r²SCAN predicts that Ag substituting for Al at the Σ5 (310)[001] symmetric tilt grain boundary in θ-CuAl2 (1.1 solute atoms per nm²) (remark: may include another fault beside the boundary) has a shortest Ag-Al distance of 2.65 Å, a shortest Ag-Cu distance of 2.95 Å, a Bader charge of the Ag solute of -0.71 e and an expansion normal to the boundary, relative to the clean one of 0.01 Å.